Simulation summary

r2SCAN+DMFT at 600 K, paramagnetic gives orthorhombic Cu2NiO3 (Pmmn) a largest instantaneous local moment along one axis by DMFT of 1.89 μB, a paramagnet's largest lasting local moment along one axis by DMFT of 1.86 μB and a paramagnet's gap by DMFT of 2.7 eV.
DFT-r2SCAN predicts that trigonal ThAlSi2(10-12) surface (P-3m1) has a surface energy of 0.95 J/m2.
DFT-r2SCAN predicts that δ-tantalum(III) nitride(211) surface (Fm-3m) (remark: perhaps lowered by a distortion) has a surface energy of 1.40 J/m2.
QSGW predicts that rhombohedral thallium bismuth diselenide (R-3m) has a least direct gap by QSGW of 0.72 eV.
DFT-PBEsol gives trigonal HfZr2Rh3(10-12) surface (P-3m1) a surface energy of 1.61 J/m2.
derived from the RPA on the spins' coupling (on r2SCAN+U's orbitals) predicts that MnGa2S4 (I-4) (remark: too small to rank the orders) has a lead of the best antiparallel order over parallel spins by the RPA of 1.8 meV per magnetic atom.
DFT-HSE06 gives MgSc6Si2Se14 (P3) a computed least direct gap of 2.15 eV.
r2SCANh predicts that orthorhombic Ti3GeO8 (C222) has a computed least direct gap of 3.70 eV, a density of 4.30 g/cm³ and an energy above competing phases of 32 meV/atom.
DFT-r2SCAN predicts that cubic AcAs (Fm-3m) has a formation energy of -1.78 eV/atom.
DFT-r2SCAN predicts that orthorhombic perovskite thulium nickelate has a shear modulus of 95 GPa and a Young's modulus of 247 GPa.
DFT-HSE06 gives BaAl4O7 (C2/c) a computed least direct gap of 5.41 eV.
derived from the RPA on formation and cohesion (on r2SCAN's orbitals) predicts that hexagonal lanthanum sesquioxide has a formation energy per O atom by the RPA of -6.00 eV.